Formula & Symmetry & System & Method & Remark & Result \\
\hline
NbBiLi$_{2}$O$_{6}$ & R3, rhombohedral & - & revTPSS & doubtful & m$_{h}$* (harmonic average over directions) 2.135 m_e \\
ordered ScMg$_{0.5}$Cd$_{0.5}$AlO$_{4}$ & Pm, monoclinic & - & PBEsol & doubtful & m$_{h}$* (harmonic average over directions) 1.661 m_e \\
TaSbO5 & Amm2 & - & LDA & - & m$_{h}$* (harmonic average over directions) 2.001 m_e \\
ordered Sn$_{0.25}$Si$_{0.75}$O$_{2}$ & C2/m, monoclinic & (010) in-plane biaxial strain of -3%, no out-of-plane cell relaxation & r2SCAN & - & m$_{h}$* (harmonic average over directions) 1.257 m_e; mean biaxial stress (tension positive) -21.73 GPa \\
NaThCuS3 & Cmcm & - & r2SCAN & doubtful & m$_{h}$* (harmonic average over directions) 1.238 m_e \\
ZnCdW2O8 & P2 & -1.6% uniaxial strain along [100] & r2SCAN & doubtful & m$_{h}$* (harmonic average over directions) 1.113 m_e \\
AlScO$_{3}$ & R32, rhombohedral & - & r2SCAN & doubtful & m$_{h}$* (harmonic average over directions) 1.732 m_e \\
ZnCd$_{2}$F$_{6}$ & P$\bar{3}$m1, trigonal & - & LDA (VWN) & doubtful & m$_{h}$* (harmonic average over directions) 3.822 m_e \\
Al$_{6}$AsSb$_{5}$ & Cm, monoclinic & - & r2SCAN & - & m$_{h}$* (harmonic average over directions) 0.220 m_e \\
VNbO$_{5}$ & Pmn2$_{1}$, orthorhombic & - & PBE & - & m$_{h}$* (harmonic average over directions) 2.408 m_e \\
Ga$_{2}$BP$_{3}$ & Imm2, orthorhombic & biaxial ε$_{∥}$ = +3%, (001) plane & RPBE & - & m$_{h}$* (harmonic average over directions) 0.243 m_e \\
ordered Na$_{0.5}$Li$_{0.5}$BiO$_{3}$ & R3, rhombohedral & at the lattice parameters of NaLiNb$_{2}$O$_{6}$ & PBEsol & doubtful & m$_{h}$* (harmonic average over directions) 3.011 m_e \\